Simulation summary

Crystal	Symmetry	Case	Method	Remark	Result
tetragonal RbCaH₂F	P4/mmm	under uniaxial strain of +0.8% in the [100] direction	r2SCAN	without LO-TO splitting	highest Γ-point phonon frequency 1151 cm^-1
rhombohedral ordered SnSe₀.₅S₁.₅	R3̄m	-	PBEsol	-	volume per atom 24 A^3/atom